Simulation summary

Within r²SCAN+rVV10, monoclinic TlAlThS4 (No. 11) is found to have a me* of 1.70 m_0.

Within r²SCAN, monoclinic Sn3GeO5 (No. 4) is found to have a me* of 0.80 m_0.

monoclinic Rb2KNpSe4 (No. 10) was studied in r²SCAN+rVV10, where its me* equals 3.20 m_0.

Within r²SCAN, Nb4Ni5Sn5 (I-4) is found to have a me* of 0.86 m_0.

monoclinic BaSrSiSe4 (No. 11) was studied in r²SCAN+rVV10, where its me* equals 0.92 m_0.

Within r²SCAN, rhombohedral SrTh(CN2)3 (No. 146) is found to have a me* of 1.60 m_0.

monoclinic SmDy2YN4 (No. 10) was studied in r²SCAN, where its me* equals 0.19 m_0.

Within r²SCAN, monoclinic LaDy3S6 (No. 11) is found to have a me* of 0.73 m_0.

triclinic C11H10Cl2N2NiO (No. 2) was studied in r²SCAN+rVV10, where its me* equals 14.00 m_0.

Within r²SCAN, cubic Ca6PtO8 (No. 225) is found to have a me* of 0.83 m_0.

monoclinic Tl2Ba2S3 (No. 12) was studied in r²SCAN+rVV10, where its me* equals 0.72 m_0.

monoclinic CuSnTeO6 (No. 15) was studied in r²SCAN, where its me* equals 24.00 m_0.